{"formula": "ReSSe", "sg": "R3m", "xc": "PBE+D3(BJ)", "frequency of the lowest Γ-point optical mode (negative values denote imaginary frequencies) [cm^-1]": 156.0}
{"formula": "ordered MgSi0.5Ge0.5O3", "sg": "R3, No. 146", "xc": "MACE-MPA-0 (machine-learned potential)", "frequency of the lowest Γ-point optical mode (negative values denote imaginary frequencies) [cm^-1]": 227.9}
{"formula": "cubic TiSrO3", "case": "under uniaxial strain of -0.5% in the [001] direction", "xc": "rigid-ion Morse (force field)", "frequency of the lowest Γ-point optical mode (negative values denote imaginary frequencies) [cm^-1]": 169.8}
{"formula": "ordered Ta0.5Nb0.5P", "sg": "Imm2, No. 44", "case": "+1% (010) biaxial strain", "xc": "PET-OMat-S (machine-learned potential)", "frequency of the lowest Γ-point optical mode (negative values denote imaginary frequencies) [cm^-1]": 152.8}